Calculated properties

La$_5$CuGa$_4$ (space group P4/mmm) / r2SCAN / energy width ΔE of the hyperbolic window 0.00 eV / average interband contribution to Im(ε) in the 800–2500 nm range 40
CuCrSbO6 (space group P42nm), 121Sb Mössbauer spectrum / r2SCAN / antimony isomer shift referenced to InSb 7.96 mm/s / quadrupolar coupling constant at the Sb nucleus -2.17 mm/s / EFG V$_{zz}$ (Sb) 4.94 ×10²¹ V/m² / Sb quadrupolar asymmetry parameter η$_Q$ 0.09
HgSb$_2$ (space group I4$_1$/amd) / r2SCAN+rVV10 / mercury 5d occupation number per atom 9.9 / centre of gravity of the occupied Hg 5d states with respect to the Fermi energy -7.28 eV / antimony 5s occupation number per atom 1.8 / centre of gravity of the occupied Sb 5s states with respect to the Fermi energy -9.18 eV / antimony 5p occupation number per atom 3.4 / centre of gravity of the occupied Sb 5p states with respect to the Fermi energy -3.13 eV
V$_2$H (space group I4$_1$/amd) / r2SCAN / N(E$_F$) 0.71 per eV per atom